Within DFT-PBE, Nb4Te3 in R-3m, rhombohedral is found to have an electronic density of states near the Fermi level (within about 0.2 eV) of 1.101 states/eV per atom.
Within PET-OMat-S (machine-learned potential), InBPSb in R3m, rhombohedral is found to have an arithmetic mean of the Voigt and Reuss shear moduli of 41.87 GPa, a Young's modulus (Voigt–Reuss–Hill average) of 104.2 GPa, an elastic constant C11 of 125.6 GPa, an elastic constant C12 of 35.38 GPa, an elastic constant C13 of 32.93 GPa and an elastic constant C33 of 159.3 GPa.
Within DFT-PBEsol, AlBN2 in P3m1, trigonal (remark: without LO-TO splitting) is found to have an ω_max(Γ) of 1140 cm-1.
Within PET-MAD-S 1.6 (machine-learned potential), lithium chloride in P6_3mc, hexagonal (+1.5% shear deformation between [0001] and [11-20]) is found to have a frequency of the lowest Γ-point optical mode (negative values denote imaginary frequencies) of 67.62 cm-1.
A freestanding sheet of In2SeS was studied in DFT (LDA) (remark: doubtful), where its ionization potential equals 6.3 eV.
Within WC, Y2In3N5 in Immm, orthorhombic (remark: doubtful: the gap is so narrow that the bands may be inverted) is found to have an electron effective mass of 0.06 m0.
Within DFT (r2SCAN), Y3InN4 in Pm-3m, cubic (at the lattice parameters of Sc3InN4) is found to have a bulk modulus B of 360 GPa.
Within DFT (LDA), Pb6S5Se in P-3m1, trigonal (-2.4% (0001) biaxial strain) is found to have a computed bandgap of 0.0 eV.
Within DFT (LDA), TiTa5Al2C4 in P3m1, trigonal (under uniaxial strain of -1.6% in the [11-20] direction) is found to have an electronic density of states near the Fermi level (within about 0.4 eV) of 0.277 states/eV per atom, a total energy per atom referenced to zero strain of 4.309 meV/atom and a uniaxial stress σ (positive in tension) of -6.643 GPa.
SnGeSi8 in R3m, rhombohedral (-0.75% (0001) biaxial strain) was studied in DFT-PBE, where its volume per atom equals 22 Å3/atom.
Within DFT (r2SCAN), Ba4PbSn5O15 in P4/mmm, tetragonal is found to have a volume per atom of 14 Å3/atom.
Cs2PdI2F4 in C2/m, monoclinic (+1.2% (010) biaxial strain) was studied in HSE06@PBE, where its computed bandgap equals 1.4 eV.
zinc metagermanate in Pnma, orthorhombic was studied in rigid-ion Morse (force field), where its relative energy E_rel (reference: R3c structure) equals 33.13 meV/atom.
Within PET-OMAD-S (machine-learned potential), Si8C7Ge in Pm (-1.2% uniaxial strain along [001]) is found to have a volume per atom of 11 Å3/atom.
W2TiVO8 in Cmm2, orthorhombic was studied in DFT (LDA), where its computed bandgap equals 0.0 eV.
Fe5ZnO8 in F-43m, cubic was studied in DFT-PBE, where its computed bandgap equals 0.0 eV.
WO2 in P21/c was studied in DFT (r2SCAN), where its electronic density of states near the Fermi level (within about 0.4 eV) equals 0.144 states/eV per atom.
ZrSi3O8 in Cmmm, orthorhombic was studied in HSE06@PBE, where its computed bandgap equals 5.1 eV.
Within DFT-PBE, CdHgSe2 in P-4m2, tetragonal ((001) biaxial strain, ε_∥ = +1%, ε_⊥ = 0) is found to have a total energy per atom referenced to zero strain of 1.686 meV/atom and a mean in-plane normal stress in the tension-positive convention of 0.877 GPa.
rock salt calcium monotelluride was studied in DFT (LDA), where its bulk modulus B equals 44 GPa. Experimentally, it has a bulk modulus of 42 GPa (NaCl type, mean cation polyhedral modulus, equals crystal's by symmetry).
ZnInGaTe4 in C2, monoclinic (+3% (001) biaxial strain) was studied in HSE06@PBE, where its computed minimum direct band gap equals 1.325 eV.
fluorite-type tin(IV) oxide was studied in DFT-PBE, where its D_calc equals 7.336 g/cm3, its average nearest-neighbor distance ⟨d_NN⟩ equals 2.229 angstrom, its cell parameter a equals 5.148 angstrom and its mean distance between the tin site and the 8 closest atoms equals 2.229 angstrom. Experimentally, SnO2 (tetragonal, P42/mnm) has a density of 7 g/cm³.
chalcopyrite silver selenogallate in I-42d, tetragonal ((001) biaxial strain, ε_∥ = +4.5%, ε_⊥ = 0) was studied in DFT-PBEsol, where its average nearest-neighbor distance ⟨d_NN⟩ equals 2.547 angstrom, its minimum distance from Ag to its nearest neighbors equals 2.702 angstrom and its d_max from Ag to its first coordination shell equals 2.702 angstrom.
Mg3CdTe4 in P-43m, cubic was studied in PET-MAD-S 1.6 (machine-learned potential), where its bulk modulus B equals 36 GPa.